Computed values

Crystal, Symmetry, Functional, Surface energy σ [J m-2]
(111)-oriented Al2GeMn surface, "Cmcm, no. 63", r2SCAN, 1.23